The Ca_La defect in tetragonal La1 P1 Pd5 (#123) (1/4 substitution) was studied in SevenNet-0 (machine-learned potential), where its substitution energy equals 0.48 eV.